titanium disulfide (space group I41/amd, tetragonal), neutral Ti vacancy, supercell of 24 atoms, under sulfur-rich conditions / PET-OMat-S+D3(BJ) (machine-learned potential) / formation energy 3.12 eV
H7OZr4 (space group P-43m, cubic), neutral native Zr interstitial, 24-site supercell, all Δμ = 0 relative to the elemental phases / LDA (remark: doubtful: it includes the strain energy of another functional's geometry) / formation energy 5.28 eV
MoNbP3Ta (space group P3m1, trigonal), neutral C at an interstitial site, biaxially strained by +1% in the (0001) plane, supercell of 24 atoms, pure-element chemical potentials / PBEsol / formation energy 3.37 eV
HfSe4Sn (space group P-3m1, trigonal), neutral Hf vacancy, 24-site supercell, all Δμ = 0 relative to the elemental phases / PBE+D3(BJ) / formation energy 6.90 eV
CaGa2P2 (space group P63/mmc, hexagonal), neutral native Ca interstitial, 30-site supercell, all Δμ = 0 relative to the elemental phases / PBE / formation energy 0.92 eV
orthorhombic ruthenium diboride, neutral antisite B on the Ru sublattice, supercell of 24 atoms, under ruthenium-rich conditions / r2SCAN / formation energy 4.90 eV
Ag6SnZn (space group Pmm2, orthorhombic), neutral Sn vacancy, 32-site supercell, all Δμ = 0 relative to the elemental phases / PBEsol / formation energy 1.18 eV
AlCu2GaO4 (space group P-3m1, trigonal), neutral antisite Ga on the Al sublattice, 32-site supercell, all Δμ = 0 relative to the elemental phases / PBE / formation energy 3.01 eV
CeGe2Mn2 (space group I4/mmm, tetragonal), neutral Ce vacancy, 25-site supercell, all Δμ = 0 relative to the elemental phases / PBEsol / formation energy 4.00 eV
BaO6PbSn2 (space group Amm2, orthorhombic), neutral antisite Pb on the Sn sublattice, 30-site supercell, all Δμ = 0 relative to the elemental phases / PET-OMat-S (machine-learned potential) / formation energy 2.67 eV
CGeSiSn (space group P3m1, trigonal), neutral native Si interstitial, 32-site supercell, all Δμ = 0 relative to the elemental phases / r²SCAN+D3(BJ) (remark: doubtful: it includes the strain energy of another functional's geometry) / formation energy 4.50 eV
PdPtSi (space group I-4m2, tetragonal), neutral antisite Si on the Pd sublattice, 24-site supercell, all Δμ = 0 relative to the elemental phases / AM05 (remark: doubtful: it includes the strain energy of another functional's geometry) / formation energy 1.81 eV